{"compound": "Nb3Te0.75Pb0.25", "space_group": "Pm-3n", "system": "random alloy", "method": "DFT (r2SCAN)", "mean nearest neighbour distances (Nb–Te) [Å]": 2.95, "mean nearest neighbour distances (Nb–Pb) [Å]": 2.98}
{"compound": "Ba2Ta11Nb4O32", "space_group": "R-3, #148", "system": "random substitutional alloy", "method": "DFT (r2SCAN)", "mean nearest neighbour distances (Ta–O) [Å]": 2.04, "mean nearest neighbour distances (Nb–O) [Å]": 2.05}